Computed values

crystal  system  method  remark  quadrupole coupling C_Q of ⁷¹Ga [MHz]
am-InGaZnO4  Ga atom (bonded to 4 O; 3.47 Å from the defect) at an O vacancy holding one H (charge +1; as H on metal; the missing O was bonded to 3 In and 1 Ga; nearest metals In at 2.2 Å, Ga at 2.3 Å, In at 2.3 Å, In at 2.7 Å and Ga at 3.6 Å)  HSE06 on r²SCAN geometries  such values missed their lab check; a learned potential made the glass  6.5